Compound; Space group; System; Functional; Magnetic moment [Bohr magnetons per atom]
Cr8CoMg3O16; No. 8; -; PBE+U; 0.1
ZrRuSr2O6; No. 87; -; DFT-PBEsol; 0.2
MnHf2Ag2F14; No. 12; -; PBE+U; 0.3
MnSeO4; No. 63; ferromagnetic; DFT-PBE; 0.8